Simulation summary

When B3O6Y in #72 is calculated with r2SCAN, the net magnetic moment μ is 0.0 μB per atom.